First-principles data

When antisite disorder in Pd2Al3 (P-3m1, No. 164) (degree of long-range order η = 0.75, 1 for perfect order, 0 for a random alloy) is calculated with LDA on PBEsol geometries, the N(E_F) is 0.28 states/(eV atom) and the total energy per atom referenced to the perfect lattice is 0.140 eV/atom.

We ran PBEsol + non-self-consistent spin-orbit coupling on rescaled r²SCAN geometries on a free-standing 0.59 nm thick (001) film of NbAs (I4_1md, No. 109) (4 atomic layers thick, inequivalent surfaces, Nb-terminated top covered by an ordered chlorine overlayer at 8.3 atoms nm⁻²) and found that its N(E_F) per atom of the conductor is 0.722 states/(eV atom).

We ran r²SCAN on PBEsol geometries on antisite disorder in Al2Ca (Fd-3m) (long-range order parameter 0.01, where 1 is ordered and 0 random) (remark: the lattice partly rebuilt itself on relaxing; a cell changed shape, which a film might not allow) and found that its N(E_F) is 0.43 states/(eV atom) and its total energy per atom referenced to the perfect lattice is 0.220 eV/atom.

When a free-standing 0.66 nm diameter [110] nanowire of Al (Fm-3m, No. 225) (6 atoms per unit cell) is calculated with PBEsol on rescaled r²SCAN geometries, the N(E_F) is 0.626 states/(eV atom).

When the amorphous phase of Al3Lu (from a melt-quench simulation) is calculated with GGA-PBEsol (remark: a learned potential made the glass), the DOS at the Fermi level is 0.48 states/(eV atom) and the energy above the Pm-3m crystal is 0.197 eV/atom.

When randomly placed interstitial C atoms in NiSi (Pnma, No. 62) (3.1 for every 100 lattice sites, starting position chosen with an ML potential) is calculated with GGA-PBEsol (remark: the interstitials may not be on their most stable site; many defects may have changed form on relaxing), the N(E_F) is 0.30 states/(eV atom).

We ran RPBE on rescaled r²SCAN geometries on a free-standing 1.26 nm diameter [110] nanowire of WSi2 (I4/mmm) (42 atoms per repeat, as W14Si28) (remark: functionals differ widely on its moments; its moments gain little, and may vanish with more k-points) and found that its N(E_F) is 0.525 states/(eV atom).

We ran LDA on PBEsol geometries on randomly placed Cu atoms on Ru sites in RuAl (Pm-3m, No. 221) (Ru-site fraction 6%, overall site fraction 2.8/100) and found that its N(E_F) is 0.74 states/(eV atom).

We ran RPBE on rescaled r²SCAN geometries on a free-standing 0.63 nm diameter [10-10] nanowire of MoP (P-6m2, No. 187) (12 atoms/cell, cell formula Mo6P6) (remark: partly reconstructed from the ideal cut) and found that its N(E_F) is 0.405 states/(eV atom).

When randomly placed Si vacancies in V3Si (Pm-3n, No. 223) (Si-site fraction 25%, overall site fraction 6.2/100) is calculated with r²SCAN on PBEsol geometries (remark: many defects may have changed form on relaxing), the N(E_F) is 1.1 states/(eV atom).

When a free-standing 0.73 nm diameter [10-10] nanowire of TaN (P-6m2, No. 187) (20 atoms/cell, cell formula Ta10N10) is calculated with r²SCAN (remark: magnetic here, unlike the bulk, perhaps spuriously), the electronic DOS per atom at the Fermi energy (smearing applied, Fermi energy in the bandgap) is 0.0236 states/(eV atom).

When the amorphous phase of Ru80Si20 (from a melt-quench simulation) is calculated with GGA-PBEsol (remark: a learned potential made the glass), the DOS at the Fermi level is 0.89 states/(eV atom).

When a free-standing 0.82 nm thick (110) film of RuSi (Pm-3m) (4 atomic layers) is calculated with RPBE on rescaled r²SCAN geometries, the N(E_F) is 0.403 states/(eV atom).

When a free-standing 0.78 nm thick (100) film of Pt (Fm-3m) (4 atomic layers) is calculated with RPBE on rescaled PBEsol geometries, the N(E_F) is 1.97 states/(eV atom).

We ran GGA-PBEsol on amorphous Ru35Si65 (melt-quenched) (remark: a learned potential made the glass) and found that its DOS at the Fermi level is 0.26 states/(eV atom).

We ran GGA-PBEsol on randomly placed P atoms on Si sites in NiSi2 (Fm-3m, No. 225) (Si-site fraction 18%, overall site fraction 12.1/100) and found that its N(E_F) is 0.33 states/(eV atom).